First-principles data

Calculations on Ga4Sc2ZrHfSb4 in I4mm with DFT-LDA (remark: doubtful: it includes the strain energy of another functional's geometry) yield an energy of mixing ΔE_mix (reference states: HfSc3Ga4Sb4 and HfZr3Ga4Sb4, both in space group I4mm) of 15.97 meV per atom.